Calculated properties

Ca2LiPSe (P4/mmm) (-4.5% biaxial (001) strain at constant perpendicular cell length) was studied in GW (G₀W₀@r2SCAN), where its theoretical minimum direct band gap equals 2.641 eV.